Formula  Symmetry  Theory  r2SCAN gap without SOC [eV]
Cu2Sr2TeSeF2  #99  DFT (r2SCAN)  1.68
C10H9N3  #2  DFT (r2SCAN)  2.71
TiRuIrAl  F-43m  DFT (r2SCAN)  0.34
Pb3CaCs4F12  #229  DFT (r2SCAN)  3.89
phase A (Mg7Si2O14H6)  -  DFT (r2SCAN)  5.66
BaAs2F12  #2  DFT (r2SCAN)  6.42
NbPa2Na3N6  #12  DFT (r2SCAN)  1.60
C21H13NOS2  #2  DFT (r2SCAN)  1.44